Simulation summary

With GGA-PBEsol, we obtain for orthorhombic MnOTe (Imm2, no. 44) a ΔE_f of -0.8 eV per atom.
With r²SCAN, we obtain for tetragonal ordered Ge₀.₅Si₀.₅O₂ (I-4, no. 82) ((001) plane strained biaxially by +0.75%) an energy difference ΔE with respect to the unstrained lattice of -0.064 meV atom⁻¹ and an average in-plane stress (tensile positive) of 0.299 GPa.
Calculations on molybdenum (Mo) with GGA-PBE yield a B_0 of 258 GPa. In experiments on it, the bulk modulus is 263 GPa (bcc, polycrystal).
With PBE+D2, we obtain for trigonal ordered Ga₀.₆₂₅Al₀.₃₇₅Se (P3m1, no. 156) (+3% biaxial strain in (0001), no Poisson relaxation) a theoretical E_g (direct) of 0.662 eV.